Calculated properties

PBEsol ΔSCF on r2SCAN+rVV10 geometries predicts that an O atom (bonded to C and Hf; one of 2 alike) of intact adsorbed Hf(OMe)4 on dried amorphous SiO2, with strained, exposed Si and 1.4 free OH per nm² (coverage 0.69 per nm²) (remark: not checked against measurements; one small patch, and a learned potential made the glass; the surface is metastable, as it has a lower form; at best metastable, as a reacted form is lower) has an O 1s core-level shift with respect to O bound to C and Hf in gaseous hafnium tetramethoxide of 1.01 eV. HSE06 ΔSCF on r2SCAN geometries gives an O atom (of a hydroxyl; neighbours Zn at 1.98 Å (which has 5 O), In at 2.15 Å (6 O); H at 0.982 Å; 0.98 Å from the defect) at interstitial H (charge -1; as a hydroxyl; nearest metals Zn at 2.4 Å, In at 2.7 Å, In at 2.8 Å, Ga at 2.8 Å and Ga at 3.0 Å) in amorphous In-Ga-Zn oxide (In:Ga:Zn = 1:3:2) (remark: a learned potential made the glass; it may ionize in a larger cell; metals trap two of the electrons, and in HSE06 such forms are almost never as stable as charge +1; without the cell's charged background, about 0.2 eV higher per unit of positive charge) an O 1s XPS binding energy shift vs. the mean over O atoms in the defect-free film of 0.59 eV. LAK ΔSCF on r2SCAN geometries predicts that an O atom (neighbours Zn at 1.95 Å (which has 4 O), Zn at 1.98 Å (4 O), Zn at 1.99 Å (3 O), Zn at 2.00 Å (4 O); 2.34 Å from the defect) at an O vacancy (charge 0; the missing O was bonded to 1 In and 3 Zn; nearest metals In at 1.5 Å, Zn at 1.8 Å, Zn at 1.9 Å, Zn at 2.6 Å and Zn at 3.0 Å) in amorphous In-Ga-Zn oxide (In:Ga:Zn = 5:1:6) (remark: not checked against measurements; a learned potential made the glass) has an O 1s XPS binding energy shift vs. the mean over O atoms in the defect-free film of 0.33 eV. HSE06 ΔSCF on r2SCAN geometries gives an O atom (neighbours Ga at 1.89 Å (which has 4 O), Zn at 1.95 Å (4 O), In at 2.30 Å (6 O), In at 2.50 Å (5 O); 3.98 Å from the defect) at an O vacancy (charge +2; the missing O was bonded to 3 In and 1 Zn; nearest metals In at 2.1 Å, Zn at 2.2 Å, In at 2.4 Å, In at 2.9 Å and Ga at 3.0 Å) in amorphous InGaZnO4 (remark: not checked against measurements; a learned potential made the glass; without the cell's charged background, about 0.2 eV higher per unit of positive charge) an O 1s XPS binding energy shift vs. the mean over O atoms in the defect-free film of 0.26 eV. r2SCAN ΔSCF on HSE06 geometries predicts that an O atom (bonded to 2 Si at 1.65 to 1.68 Å with an angle of 131°; 3.2 Å from the defect's centre; 1.4 Å into the amorphous SiO2 from the Si/SiO2 interface at the channel's upper face) at a Si dangling bond (backed by three Si) (charge 0; spin moment 1 μB; 0.7 Å into the Si from the Si/SiO2 interface at the channel's upper face) in a stack of lanthanum-doped HfO2/SiO2 on (001) silicon (remark: atoms' shifts narrowly missed their lab check; one small model of the interface; the mean of any spin-split line) has a XPS binding-energy shift of O 1s from the same atom's defect-free value of -0.05 eV. r2SCAN ΔSCF on r2SCAN+rVV10 geometries predicts that an O atom (bonded to Ti of the surface) of the adsorbed product of the step RuO4 → RuO3* + O* on clean (100)-oriented TiN surface (θ = 0.86 nm⁻²) (remark: not checked against measurements; may be in another magnetic state; the product may have lower forms) has a ΔBE(O 1s) vs. O bonded to Ru in RuO4(g) (adsorbate-free surface work function Φ added) of -8.03 eV, an O 1s initial-state shift vs. Ru-bound O in RuO4(g), adsorbate-free surface work function added of -5.39 eV and a final-state component ΔE_final of the O 1s shift from O bonded to Ru in RuO4 gas, after addition of the work function of the surface without adsorbate of -2.64 eV. PBEsol ΔSCF on r2SCAN+rVV10 geometries predicts that an O atom (in CO; bonded to C) of reacted Mo(CO)6 (split into C5MoO5 (on Mo and O) and CO (on Mo)) on Mo(110) surface with a 1/2 ML (2×1) oxygen overlayer in threefold sites (θ = 0.89 nm⁻²) (remark: not checked against measurements; other products may be lower) has a core-level shift (CLS) of O 1s, after addition of the surface's pre-adsorption work function, with respect to O bound to C in the free hexacarbonylmolybdenum(0) molecule of -3.20 eV. LAK ΔSCF on r2SCAN geometries predicts that an O atom (neighbours Ga at 1.92 Å (which has 5 O), Zn at 2.04 Å (4 O), Zn at 2.14 Å (4 O), In at 2.19 Å (6 O); 2.29 Å from the defect) at an O vacancy holding one H (charge +1; as H on metal; the missing O was bonded to 1 In, 1 Ga and 2 Zn; nearest metals Zn at 1.6 Å, In at 2.0 Å, Ga at 2.5 Å, Zn at 3.1 Å and Zn at 3.3 Å) in amorphous In-Ga-Zn oxide (In:Ga:Zn = 1:1:2) (remark: not checked against measurements; a learned potential made the glass; includes a lasting rearrangement of the glass; without the cell's charged background, about 0.2 eV higher per unit of positive charge) has an O 1s XPS binding energy shift vs. the mean over O atoms in the defect-free film of -0.02 eV. PBEsol ΔSCF on HSE06 geometries gives an O atom (bonded to 3 Hf at 2.04 to 2.09 Å; 2.2 Å from the defect's centre; 5.2 Å into the amorphous HfO2 from the interface) at an O vacancy (charge +1; spin moment 1 μB; 5.5 Å into the amorphous HfO2 from the interface) in a stack of amorphous HfO2 on an amorphous SiO2 substrate (remark: atoms' shifts narrowly missed their lab check; one small model of the interface; the mean of any spin-split line) a ΔE_B(O 1s) referenced to the average line position inside the a-HfO2 layer without the defect of 0.17 eV. r2SCAN ΔSCF on r2SCAN+rVV10 geometries predicts that an O atom (bonded to C, and to Zr of the surface; accepting an H bond from O) of intact adsorbed HCOOH on hydroxylated monoclinic ZrO2(-111), with 4.5 bridging OH per nm² (coverage 0.75 per nm²) (remark: not checked against measurements; at best metastable, as a reacted form is lower; a bond of the surface opens) has an O 1s XPS chemical shift referenced to the O atom bonded to C in the free HCOOH molecule of -3.16 eV, an O 1s BE shift, initial-state part (reference: O bonded to C in gas-phase HCOOH) of -0.81 eV and an O 1s BE shift due to final-state effects, referenced to O bound to C in HCOOH vapor of -2.35 eV. HSE06 ΔSCF on r2SCAN geometries gives the Rh_i defect in alpha-Al2O3 (charge +3, atom: O with 3 Al at 1.86 to 2.08 Å and 1 Rh at 1.95 Å, 1.9 Å from the defect) (remark: such values missed their lab check) an O 1s core-level shift (CLS) referenced to the ideal bulk crystal of 1.41 eV. r2SCAN ΔSCF predicts that an O atom (neighbours Ga at 1.93 Å (which has 5 O), Zn at 1.98 Å (4 O), In at 2.20 Å (6 O), In at 2.26 Å (5 O); 2.48 Å from the defect) at an O vacancy holding one H (charge +1; as H on metal; the missing O was bonded to 3 In and 1 Zn; nearest metals In at 2.1 Å, In at 2.3 Å, Zn at 2.3 Å, In at 2.4 Å and Zn at 3.2 Å) in a-In–Ga–Zn–O with cation ratio In:Ga:Zn = 4:2:3 (remark: not checked against measurements; a learned potential made the glass; without the cell's charged background, about 0.2 eV higher per unit of positive charge) has an O 1s XPS binding energy shift vs. the mean over O atoms in the defect-free film of -0.05 eV.